Computed values

Mg3Sc3Pd2Au, (10-10) film, about 12 Å thick (on the ordered crystal's own axes), with In for the outermost Mg | HSE06 | calculated band gap Eg: 0.00 eV
(100) InPt2Y2 surface (P4/mbm, No. 127), 11.5 Å thin film | HSE06 | calculated band gap Eg: 0.00 eV
CSb2Y4 (Fmmm, No. 69) | HSEsol+SOC | calculated band gap Eg: 0.00 eV
AgCu9 (Pmmm) | r2SCAN-L | calculated band gap Eg: 0.00 eV